Within DFT-PBEsol, tetragonal lead cadmium oxide PbCdO2 (P4/mmm) is found to have a cell volume per atom of 15.2 Å³/atom. Within HSE06@PBE, KYSn2O6 (Amm2) is found to have a computed electronic band gap of 3.19 eV. Within PET-OMat-S (machine-learned potential), tetragonal Ta2Se8I (I422) ((001) plane strained biaxially by -1.6%) is found to have a cell volume per atom of 27.6 Å³/atom. Within DFT-PBE, orthorhombic Ti-Co-Pt-Al compound TiCoPt2Al2 (Amm2) is found to have a cell volume per atom of 14.3 Å³/atom.